Simulation summary

## ordered Hf0.125Zr0.125Ti0.75Si [Cmmm, orthorhombic]
PBE results
remark: doubtful: the cell and its end members may not have kept one structure
excess enthalpy over a mechanical mixture of Pmmm HfTi3Si4 and Pmmm ZrTi3Si4: 0.010 meV atom⁻¹